compound & space group & system & method & remark & result \\
\hline
(11-20)-oriented Mg2BiN surface & R-3m & 9.9 Å film & MS1 & doubtful: it includes the strain energy of another functional's geometry & specific surface energy 1.13 J m-2 \\
(001)-oriented IrRh2 surface & I4_1/amd & 5.7 Å film & PBEsol & - & E_vac − E_F 5.31 eV \\
Ti6AuAs2 & P-62m & - & HISS & - & electronic density of states near the Fermi level (within about 0.2 eV) 0.435 states/eV per atom \\
(001)-oriented PbO2 surface & Pnma & 5.6 Å film & r²SCAN & - & average nearest-neighbor distance ⟨d_NN⟩ 2.065 angstrom; film thickness t from the outermost nuclear positions 5.167 angstrom; minimum nearest-neighbour distance 1.967 angstrom \\